* Ca₃SnF₂ in Cmcm, #63, under an applied pressure of 1 GPa: HSE longest center-to-vertex distance in the Sn coordination polyhedron 3.482 angstrom, volume change -2.174 %